First-principles data

rev-vdW-DF2 predicts that the elementary step Al(CH3)F2* + * → Al(CH3)F* + F* on Mo(111) (remark: this method puts whole depositions too far uphill) has a reaction energy (each species adsorbed separately) of 0.58 eV.

optB88-vdW//r2SCAN+rVV10 predicts that the reaction O-H* + RuCpEt(CO)2 → O-Ru(C5H5)(CO)2* + C2H6 (RuCpEt(CO)2 = dicarbonyl(cyclopentadienyl)(ethyl)ruthenium) on methylated amorphous SiO2 as a model for SiOCH, with 2.8 Si–CH3 nm⁻² and 1.4 OH nm⁻² (A = 1.45 nm² per cell) (remark: not checked against measurements; one patch of a glass that a learned potential made; the slab may have a lower form) has a reaction energy (from the separated reactants to the adsorbed products) of -1.13 eV, a reaction energy (from the separated reactants to the separated products) of -0.67 eV and a desorption energy of the gaseous product of 0.46 eV.

optB88-vdW//r2SCAN+rVV10 predicts that the reaction [C2H5O]* + Hf(NMe2)4 → NMe2* + [C2H5O]Hf(NMe2)3 (Hf(NMe2)4 = tetrakis(dimethylamido)hafnium) at a full inhibitor layer of ethanol (bound by EtOH → C2H5O* + ½ H2; 5.7 per nm²), less one molecule per cell, on clean Ru(0001) (A = 1.57 nm² per cell) (remark: not checked against measurements) has a reaction energy (from the separated reactants to the adsorbed products) of -0.46 eV.

RPBE//rev-vdW-DF2 predicts that the reaction Al(CH3)3Cl* → Al(CH3)2Cl* + CH3* on Rh(211) (remark: this method puts whole depositions too far uphill; a pose with a barely broken bond is lower) has a reaction energy (each species adsorbed separately) of -1.66 eV.

optB88-vdW//rev-vdW-DF2 predicts that the reaction CoCp(CO)2* + O* → Co(cyclo[CCHCHCHCH])(CO)2* + OH* on Co(0001) (remark: this method puts whole depositions too far uphill) has a reaction energy (each species adsorbed separately) of 0.30 eV.

r2SCAN+rVV10//rev-vdW-DF2 predicts that the elementary step CH2NH2* + * → CH2NH* + H* on W(110) (remark: not checked against measurements) has a reaction energy (each species adsorbed separately) of -1.08 eV.

ωB97M-V//r2SCAN+rVV10 gives the reaction Ru(tmm)(CO)3 → Ru(tmm)(CO)2* + CO (Ru(tmm)(CO)3 = tricarbonyl(trimethylenemethane)ruthenium) at a full inhibitor layer of CF3COOH (bound by CF3COOH + NH2* → C2O2F3* + NH3; 3.4 per nm²), less one molecule per cell, on a-Si3N4 surface bearing 4.3 NH2 groups and 4.3 NH groups per nm² (A = 1.16 nm² per cell) (remark: not checked against measurements; its edge-sharing tetrahedra may be unusually reactive; one patch of a glass that a learned potential made; the slab has a lower form) a reaction energy (from the separated reactants to the adsorbed products) of 0.26 eV and a reaction energy (from the separated reactants to the separated products) of 0.41 eV.

rev-vdW-DF2 predicts that H abstraction from adsorbed SiH3OC(CF3)(CHC(CF3)(O)), giving SiH2OC(CF3)(CHC(CF3)(O))* + H*, on Ir(111) (remark: not checked against measurements; a pose with a barely broken bond is lower) has a reaction energy (each species adsorbed separately) of -3.15 eV.